{"formula": "rhombohedral Hf6Zn7(10-11) surface", "sg": "No. 166", "case": "4.4 Å slab", "xc": "vdW-DF2", "DOS near EF (about ±0.2 eV) [states/eV per atom]": 0.883}
{"formula": "tetragonal In10Sn4Bi(100) surface", "sg": "No. 87", "case": "11.2 Å slab", "xc": "optB88-vdW", "remark": "doubtful", "DOS near EF (about ±0.2 eV) [states/eV per atom]": 0.364}
{"formula": "tetragonal Y5PtSe4(100) surface", "sg": "No. 139", "case": "4.0 Å slab", "xc": "HSE06", "DOS near EF (about ±0.2 eV) [states/eV per atom]": 0.803}
{"formula": "tetragonal Zr2TiGa2(101) surface", "sg": "No. 127", "case": "8.3 Å slab", "xc": "HSE06", "DOS near EF (about ±0.2 eV) [states/eV per atom]": 0.420, "spin polarisation in the vicinity of the Fermi level [%]": -9.44, "maximum local spin moment [Bohr magnetons]": 1.304}
{"formula": "orthorhombic WRhPt", "sg": "No. 44", "xc": "PBEsol", "DOS near EF (about ±0.2 eV) [states/eV per atom]": 0.583, "mean Fermi velocity ⟨vF⟩ [10⁵ m/s]": 5.756, "G_Hill [GPa]": 160.1, "Young's modulus E in the Hill approximation [GPa]": 411.6, "Poisson's ratio (Hill)": 0.285, "polycrystalline longitudinal elastic wave velocity vl [km/s]": 5.392}
{"formula": "hexagonal SrPdAs", "sg": "No. 194", "xc": "HSE06", "DOS near EF (about ±0.2 eV) [states/eV per atom]": 0.375}
{"formula": "tetragonal RuPtNi2", "sg": "No. 123", "xc": "WC", "DOS near EF (about ±0.2 eV) [states/eV per atom]": 1.121}
{"formula": "In8Sn3", "sg": "C2/m", "case": "(110) surface, 8.7 Å film", "xc": "WC", "DOS near EF (about ±0.2 eV) [states/eV per atom]": 0.371}
{"formula": "tetragonal YbNi4As2(001) surface", "sg": "No. 136", "case": "7.4 Å slab", "xc": "PBEsol", "DOS near EF (about ±0.2 eV) [states/eV per atom]": 1.396}
{"formula": "ScNi2P2", "sg": "I4/mmm", "case": "(100) surface, 3.7 Å film", "xc": "vdW-DF", "DOS near EF (about ±0.2 eV) [states/eV per atom]": 0.789}
{"formula": "NiAu2In", "case": "(100) slab, ~8 Å thick ({110} of the parent tetragonal lattice), outermost In replaced by Al", "xc": "vdW-DF-C09", "remark": "doubtful", "DOS near EF (about ±0.2 eV) [states/eV per atom]": 0.472}
{"formula": "cubic Sb5Se8(001) surface", "sg": "No. 216", "case": "5.8 Å slab", "xc": "TM", "DOS near EF (about ±0.2 eV) [states/eV per atom]": 0.342}
{"formula": "Sr2Ni3", "case": "(100) slab, ≈8 Å thick, Sr → Eu substitution at the outermost Sr sites", "xc": "PBEsol", "DOS near EF (about ±0.2 eV) [states/eV per atom]": 2.004, "spin polarisation in the vicinity of the Fermi level [%]": 69.56, "maximum local spin moment [Bohr magnetons]": 6.843}
{"formula": "rhombohedral RbPdF6(11-20) surface", "sg": "No. 166", "case": "7.7 Å slab", "xc": "r2SCAN", "DOS near EF (about ±0.2 eV) [states/eV per atom]": 1.537}
{"formula": "monoclinic Sc2CuGe2(010) surface", "sg": "No. 12", "case": "6.0 Å slab", "xc": "vdW-DF3-opt1", "DOS near EF (about ±0.2 eV) [states/eV per atom]": 0.722}
{"formula": "tetragonal Fe5AlSi4(110) surface", "sg": "No. 123", "case": "7.8 Å slab", "xc": "LDA", "DOS near EF (about ±0.2 eV) [states/eV per atom]": 0.981}
{"formula": "Sc2Co3Al", "case": "(10-10) slab, about 9 Å thick, orientation given in the ordered crystal's axes, with nickel in place of the outermost cobalt", "xc": "r2SCAN", "DOS near EF (about ±0.2 eV) [states/eV per atom]": 0.787, "spin polarisation in the vicinity of the Fermi level [%]": -29.54, "maximum local spin moment [Bohr magnetons]": 1.476}
{"formula": "orthorhombic Sc2Cu2Sn(110) surface", "sg": "No. 65", "case": "15.8 Å slab", "xc": "LDA", "DOS near EF (about ±0.2 eV) [states/eV per atom]": 0.826}
{"formula": "Ga2SbS4", "sg": "I4/m", "xc": "SCAN", "DOS near EF (about ±0.2 eV) [states/eV per atom]": 0.647}
{"formula": "AlB2", "case": "(10-11) slab, ≈10 Å thick, Al → Mn substitution at the outermost Al sites", "xc": "PBEsol", "DOS near EF (about ±0.2 eV) [states/eV per atom]": 0.296, "spin polarisation in the vicinity of the Fermi level [%]": -28.88, "maximum local spin moment [Bohr magnetons]": 2.939}
{"formula": "monoclinic Ta5Co(100) surface", "sg": "No. 12", "case": "19.2 Å slab", "xc": "HSE06", "remark": "doubtful: the cells may be in different spin or electronic states, so their differences needn't come from the stated change", "DOS near EF (about ±0.2 eV) [states/eV per atom]": 0.597}
{"formula": "tetragonal Pd6ZnSi(100) surface", "sg": "No. 139", "case": "8.1 Å slab", "xc": "rev-vdW-DF2", "DOS near EF (about ±0.2 eV) [states/eV per atom]": 0.575}
{"formula": "monoclinic TiNb4(100) surface", "sg": "No. 12", "case": "13.4 Å slab", "xc": "PBEsol", "DOS near EF (about ±0.2 eV) [states/eV per atom]": 1.389}
{"formula": "hexagonal Ta4AuSiC2(11-20) surface", "sg": "No. 187", "case": "7.9 Å slab", "xc": "r2SCAN+D3(BJ)", "DOS near EF (about ±0.2 eV) [states/eV per atom]": 0.393}
{"formula": "tetragonal NiAu4(110) surface", "sg": "No. 87", "case": "13.4 Å slab", "xc": "mBEEF", "DOS near EF (about ±0.2 eV) [states/eV per atom]": 0.556}
{"formula": "tetragonal CaPtCuGa2(100) surface", "sg": "No. 129", "case": "6.4 Å slab", "xc": "r2SCAN", "remark": "doubtful", "DOS near EF (about ±0.2 eV) [states/eV per atom]": 0.359}
{"formula": "tetragonal MoPt3(100) surface", "sg": "No. 139", "case": "7.7 Å slab", "xc": "r2SCAN", "DOS near EF (about ±0.2 eV) [states/eV per atom]": 0.743}
{"formula": "SrMgPt2Zn", "sg": "I-4m2", "case": "(100) surface, 4.2 Å film", "xc": "r2SCAN+SOC", "DOS near EF (about ±0.2 eV) [states/eV per atom]": 0.292}
{"formula": "tetragonal MnFe2CoNi2(110) surface", "sg": "No. 99", "case": "5.2 Å slab", "xc": "HSE06", "DOS near EF (about ±0.2 eV) [states/eV per atom]": 0.253, "maximum local spin moment [Bohr magnetons]": 4.177}
{"formula": "monoclinic VSnS4", "sg": "No. 12", "case": "atomically thin sheet, 2-layer-thick film", "xc": "LDA", "DOS near EF (about ±0.2 eV) [states/eV per atom]": 0.406, "spin polarisation in the vicinity of the Fermi level [%]": 58.18, "maximum local spin moment [Bohr magnetons]": 0.832}
{"formula": "tetragonal Nb3B2", "sg": "No. 127", "xc": "BEEF-vdW", "DOS near EF (about ±0.2 eV) [states/eV per atom]": 0.271}
{"formula": "hexagonal VSn2", "sg": "No. 181", "xc": "HSEsol", "DOS near EF (about ±0.2 eV) [states/eV per atom]": 0.210, "spin polarisation in the vicinity of the Fermi level [%]": -69.86, "maximum local spin moment [Bohr magnetons]": 1.362}